DFT results

Task: estimate the WC result for monoclinic Sc$_{2}$GaAl$_{3}$N$_{6}$ (C2/m) (remark: doubtful: it includes the strain energy of another functional's geometry).
Answer: mixing energy relative to ScAlN$_{2}$ and GaAlN$_{2}$ in the R$\bar{3}$m structure 4.880 meV per atom